Al₄SnRhSc (space group P4/mmm), -1% equibiaxial strain in (100); PBEsol+DMFT; theoretical Eg 0.0 eV
Mn₂ScCaGe₂ (space group P3̄m1), up-up-down magnetic order; AM05; theoretical Eg 0.0 eV
Pt₂UGe₂ (space group P4/nmm); PBEsol; theoretical Eg 0.0 eV [lab value: band gap = 0 eV (CaBe2Ge2 type, a metal, no gap)]
LaAsO₄ (space group I4₁/a); r²SCANh; theoretical Eg 6.1 eV